LDA run on CrRhGa (space group P3m1) (remark: doubtful: it includes the strain energy of another functional's geometry) finished: heat of formation = -0.15 eV/atom
HSE06 run on MnCo2Pd9 (space group P4/mmm) finished: heat of formation = -0.37 eV/atom
BEEF-vdW run on CoTi2Te4 (space group C2/m, #12) finished: heat of formation = -0.47 eV/atom
WC run on Tl6OSe2 (space group P-3m1, #164) (remark: doubtful: it includes the strain energy of another functional's geometry) finished: heat of formation = -0.40 eV/atom
HSE06 run on La6In2GaGe (space group F222, #22) finished: heat of formation = -0.62 eV/atom
MACE-MPA-0 (machine-learned potential) run on Ti3SbO2 (space group P-3m1, #164) finished: heat of formation = -1.73 eV/atom
vdW-DF-cx run on ZrTeSe (space group P-3m1, #164) (remark: doubtful: it includes the strain energy of another functional's geometry) finished: heat of formation = -1.11 eV/atom
PBEsol run on Sr2IrCoSi2 (space group P-4m2, #115) finished: heat of formation = -0.63 eV/atom
HSE06 run on SrCaSn4O10 (space group P1) finished: heat of formation = -2.03 eV/atom
r2SCAN run on BaSrCa2Zn4Sn4 (space group C2/m, #12) finished: heat of formation = -0.60 eV/atom
r2SCAN run on Ru4Pt (space group Immm, #71) finished: heat of formation = 0.04 eV/atom
MACE-MPA-0 (machine-learned potential) run on Fe7Pb (space group I4/mmm, #139) finished: heat of formation = 0.23 eV/atom
LDA run on Nb5Mo3 (space group P4/mmm, #123) (remark: doubtful: it includes the strain energy of another functional's geometry) finished: heat of formation = -0.09 eV/atom
rVV10 run on UIr2Si2 (space group I4/mmm) (remark: doubtful: it includes the strain energy of another functional's geometry) finished: heat of formation = -0.74 eV/atom
HSE06 run on NbW2Re4 (space group I4mm, #107) (remark: doubtful: it includes the strain energy of another functional's geometry) finished: heat of formation = 0.03 eV/atom
HSE06 run on A15 Cr3Os (remark: doubtful: it includes the strain energy of another functional's geometry) finished: heat of formation = 0.90 eV/atom